DFT results

[PET-OMAD-S (machine-learned potential)] hexagonal LuCuGe (space group P63/mmc, no. 194): ΔEf = -0.64 eV atom⁻¹
[r²SCAN+SOC] HgZn7S6Te2 (space group P3m1) (remark: doubtful: it includes the strain energy of another functional's geometry): ΔEf = -0.73 eV atom⁻¹
[PBEsol] trigonal Ag2TeF6 (space group P-31m, no. 162) (remark: doubtful: it relaxed to a cell whose proportions differ from the given one's by over 8%): ΔEf = -1.54 eV atom⁻¹
[r2SCAN] Hg2PbSSe2 (space group P3m1): ΔEf = -0.29 eV atom⁻¹
[optB86b-vdW] monoclinic Cu2ZnGeSe3Te (space group Cm, no. 8) (remark: doubtful: it includes the strain energy of another functional's geometry): ΔEf = -0.27 eV atom⁻¹
[PET-OMat-S (machine-learned potential)] Nb2TiMo2 (space group I4/mmm): ΔEf = -0.02 eV atom⁻¹
[HSE06] CsRb2NbSe3Te (space group Cm): ΔEf = -1.18 eV atom⁻¹
[r²SCAN+SOC] Zr3Al3Si2C4 (space group P-3m1): ΔEf = -0.32 eV atom⁻¹
[HSE06] rhombohedral CaPdH6 (space group R-3m, no. 166): ΔEf = -0.25 eV atom⁻¹
[AM05] orthorhombic ScHgGaAl (space group Pmmm, no. 47): ΔEf = -0.44 eV atom⁻¹
[MACE-MPA-0 (machine-learned potential)] tetragonal NiAu2Zn (space group P4/mmm, no. 123): ΔEf = -0.11 eV atom⁻¹
[HSE06] Ir4Pd2In5Ga (space group I4/mmm): ΔEf = -0.43 eV atom⁻¹